Calculated properties

surface reaction BH₂OH_ads → BH₂_ads + OH_ads over Ru(0001) | harmonic transition-state theory on rev-vdW-DF2 (remark: this method missed its lab check on barriers) | log10 kf(200 °C) in s⁻¹ -0.9 | log10 kf(300 °C) in s⁻¹ 1.6 | log10 kf(400 °C) in s⁻¹ 3.3 | log₁₀(k_−1/s⁻¹), reverse step, per site with θ = 1 for each reacting adsorbate, T = 300 °C 7.4 | log₁₀ of the surface reaction probability per collision from the gas phase at 300 °C 0.0